Simulation summary

1. KTlH2I4 (I422): vdW-DF2 (remark: doubtful) electron band mass 0.41 m₀
2. MgMoO4 (I41/amd): PBEsol electron band mass 1.54 m₀
3. HfNa2Cl4Br2 (I4/m, no. 87): r2SCAN (remark: doubtful) electron band mass 3.24 m₀
4. BeKAs (P-6m2, no. 187): HLE16 electron band mass 0.62 m₀
5. NaSeO4 (P-1, no. 2): HSE06 electron band mass 0.84 m₀
6. CdPbSSe (P3m1, no. 156): MVS (remark: doubtful) electron band mass 0.29 m₀
7. Ge2HfO4 (P4_2/mbc, no. 135): r2SCAN+rVV10 electron band mass 0.63 m₀
8. Co3K2CsSe6 (C2/m, no. 12): mBJ (remark: doubtful) electron band mass 0.58 m₀
9. AlNaCs2Br3F3 (Fmm2, no. 42): PBEsol electron band mass 0.42 m₀
10. In2AuAgSe4 (I-4, no. 82): HSE06 electron band mass 0.05 m₀
11. LaAcCs2Se4 (P2/m, no. 10): r2SCAN+SOC (remark: doubtful) electron band mass 0.56 m₀
12. SnRaO3 (Pm-3m, no. 221): r2SCAN+D3(BJ)-ATM electron band mass 0.16 m₀